First-principles data

At the ωB97X-D3(BJ) level, gaseous MoO(OMe)⁻ (triplet, anion of: methoxooxomolybdenum) shows a zero-point energy E$_{ZP}$ of 1.183 eV, a lowest harmonic vibrational frequency of 59 cm⁻¹ and a highest harmonic vibrational frequency of 3033 cm⁻¹. According to ωB97X-D3(BJ), gaseous P(tBu)Cl2⁻ (doublet, anion of: (tert-butyl)dichlorophosphine) has a zero-point energy E$_{ZP}$ of 3.386 eV. According to ωB97X-D3(BJ), gaseous Ru(chd)(CO)3⁺ (doublet, cation of: tricarbonyl(1,3-cyclohexadiene)ruthenium) has a zero-point energy E$_{ZP}$ of 4.142 eV. According to ωB97X-D3(BJ), gaseous N2H4 (name: hydrazine) has a zero-point energy E$_{ZP}$ of 1.468 eV, a lowest harmonic vibrational frequency of 452 cm⁻¹ and a highest harmonic vibrational frequency of 3608 cm⁻¹. According to ωB97X-D3(BJ), gaseous Zr(NH2)(NMe2)⁻ (doublet, anion of: amido(dimethylamido)zirconium) has a zero-point energy E$_{ZP}$ of 2.821 eV. At the ωB97X-D3(BJ) level, gaseous Ni(C2H4)(CO)3 (name: tricarbonyl(ethylene)nickel) shows a zero-point energy E$_{ZP}$ of 2.123 eV. According to ωB97X-D3(BJ), gaseous Si(tBu)Cl2⁻ (singlet, anion of: (tert-butyl)dichlorosilicon) has a zero-point energy E$_{ZP}$ of 3.385 eV. According to ωB97X-D3(BJ), gaseous Rh(PF3)2 (name: bis(trifluorophosphine)rhodium) has a zero-point energy E$_{ZP}$ of 0.572 eV. According to ωB97X-D3(BJ), gaseous GaCl(PH3) (name: chloro(phosphine)gallium) has a zero-point energy E$_{ZP}$ of 0.737 eV, a lowest harmonic vibrational frequency of 96 cm⁻¹ and a highest harmonic vibrational frequency of 2504 cm⁻¹. According to ωB97X-D3(BJ), gaseous Zr(NH2) (name: amidozirconium) (remark: a ground state's spin is unsure) has a zero-point energy E$_{ZP}$ of 0.632 eV. At the ωB97X-D3(BJ) level, gaseous Ni(iPr-amd)⁺ (triplet, cation of: (N,N'-diisopropylacetamidinato)nickel) shows a zero-point energy E$_{ZP}$ of 6.673 eV. According to ωB97X-D3(BJ), gaseous InMe2(OCH2CF3)⁺ (doublet, cation of: dimethyl(2,2,2-trifluoroethoxo)indium) has a zero-point energy E$_{ZP}$ of 3.188 eV.